Computed values

1. bare Cu(111) surface, surface Cu atom (bonded to H and 9 Cu; level with the adsorbate-free surface's top heavy atom; one of 3 alike) beside the adsorbed product of the step SiHMe3 → SiMe3* + H*, adsorbate coverage of 1.14 per nm²: RPBE ΔSCF on r2SCAN+rVV10 geometries (remark: its lab check passed, but had no case like this; the product may have lower forms) Cu 2p3/2 binding energy (referenced to the Fermi level, calibrated to one measured line) 932.73 eV, copper 2p3/2 core-electron binding energy shift (ΔCEBE) from the same level in the substrate -0.08 eV